DFT results

[DFT-r2SCAN] (101) AuBa surface (Pnma), top layer Ba, then AuBa: directionally averaged tensile surface stress = 0.9 N/m
[DFT-r2SCAN] (110) CrFe2Si surface (Fm-3m), top layer CrFe2Si, then CrFe2Si: directionally averaged tensile surface stress = 0.8 N/m
[DFT-r2SCAN] (011) AlHo2Si2 surface (Immm), top layer HoSi, then Al: directionally averaged tensile surface stress = 2.5 N/m
[DFT-r2SCAN] (110) Heusler InPd2Sc surface, top layer InPd2Sc, then InPd2Sc: directionally averaged tensile surface stress = 1.8 N/m
[r2SCAN+rVV10] Ta5S8 (C2/m), (201) surface, ending in Ta over S: directionally averaged tensile surface stress = 0.5 N/m
[r2SCAN+rVV10] In2Te3 (Imm2), (130) surface, ending in In over Te: directionally averaged tensile surface stress = -0.2 N/m
[DFT-r2SCAN] (110) AgLi2Pb surface (F-43m), top layer AgLi2Pb, then AgLi2Pb: directionally averaged tensile surface stress = 0.3 N/m
[r2SCAN+rVV10] Ge2TeSe (Pmc21), (100) surface, ending in half a plane of GeTe over GeSe: directionally averaged tensile surface stress = 0.8 N/m
[r2SCAN+U] (001) FeO4V-II surface, top layer a half-occupied layer of Fe, then O: directionally averaged tensile surface stress = 0.0 N/m
[r2SCAN+rVV10] (001) Br4Nb surface (C2/m), top layer 2 Br, then Br: directionally averaged tensile surface stress = 0.0 N/m
[DFT-r2SCAN] orthorhombic NiGe (Pnma), (011) surface, ending in Ge over Ni: directionally averaged tensile surface stress = 0.5 N/m
[DFT-r2SCAN] (10-1) Ni4P16V surface (C2/c), top layer P, then Ni and 3 P: directionally averaged tensile surface stress = 1.0 N/m
[DFT-r2SCAN] Zr5AlSb3 (P63/mcm), (10-11) surface, ending in half a plane of Al over Zr: directionally averaged tensile surface stress = 1.8 N/m
[DFT-r2SCAN] CuZn2IrO6 (P21/c), (001) surface, ending in Zn over O: directionally averaged tensile surface stress = -1.5 N/m
[DFT-r2SCAN] (20-1) AlGa3Sr3 surface (C2/m), top layer Sr, then Sr and SrGa: directionally averaged tensile surface stress = 1.0 N/m
[r2SCAN+rVV10] (150) SSn surface (Cmc21), top layer S, then Sn and S: directionally averaged tensile surface stress = 0.4 N/m